Formula & Space group & Method & Remark & Result \\
\hline
stannite-type Cu₂HgSnS₄ & - & N12 & - & lowest zone-centre optic mode frequency (negative when imaginary) 49.56 1/cm \\
HfZrSnTe₆ & P312 & r2SCAN+D3(BJ) & - & ΔHf -0.68 eV per atom \\
In3AlN3P & P3m1 & r²SCAN & without LO-TO splitting & ω_max(Γ) 696 1/cm \\
Cs2InGaH4 & Amm2 & PET-OMAD-S+D3(BJ) (machine-learned potential) & - & lowest zone-centre optic mode frequency (negative when imaginary) 55.09 1/cm \\